Simulation summary

* KAu2P (I-42d, tetragonal), under biaxial strain of +1.5% in the (001) plane, other dimensions fixed: vdW-DF-C09 hole effective mass (harmonic mean over directions) 0.284 m0
* SrMnF6 (P312): MACE-MPA-0 (machine-learned potential) G_VRH 12.26 GPa, Hill-averaged Young's modulus 32.92 GPa, elastic constant C11 43.91 GPa, elastic constant C12 23.72 GPa, elastic constant C13 28.41 GPa, elastic constant C33 80.13 GPa
* GeSi10C5 (P3m1, trigonal), at a pressure of 16 GPa: HSE06 DOS near EF (about ±0.4 eV) 0.180 states/eV per atom
* Sc3Hf2ZrRu3Ir3 (Imm2, orthorhombic), ε_biax = -2.25% in the (010) plane: HSE06 computed band gap Eg 0.00 eV